When BaMnF₆ in R3̄m, #166 is calculated with HSE06, the theoretical least direct gap is 5.32 eV.
We ran r2SCAN+U+rVV10 on NaAgVBr6 in C2 and found that its magnetisation is 0.047 T.
We ran r2SCAN on Ca₂PaIr₂ in C2/c, #15 and found that its states at the Fermi level is 0.44 per eV per atom.
When RbBa₂PuO₆ in P2₁/c, #14 is calculated with r2SCAN+U, the mean Bader charge (Rb) is 0.85 e, the mean Bader charge (Ba) is 1.61 e, the mean Bader charge (Pu) is 2.72 e and the mean Bader charge (O) is -1.13 e.
When ZrNiPd₂ in P4/mmm, #123 is calculated with r2SCAN, the colour CIELAB (L*) is 84, the colour CIELAB (a*) is -1, the colour CIELAB (b*) is 3 and the colour CIELAB (C*) is 3.
When MoCr₂Rh₅ in I4/mmm, #139 is calculated with r2SCAN, the nearest neighbours (Cr–Rh) is 2.68 Å, the nearest neighbours (Mo–Rh) is 2.68 Å and the nearest neighbours (Rh–Rh) is 2.68 Å.
When Ca₂AgWO₆ in P2₁/c, #14 is calculated with r2SCAN, the mean spins with what they induce (Ag) is 1 μB.
When Mg₁₀Zn₃In₃ in P6̄2m, #189 is calculated with r2SCAN, the colour CIELAB (L*) is 94, the colour CIELAB (a*) is 0.00, the colour CIELAB (b*) is 0.00 and the colour CIELAB (C*) is 1.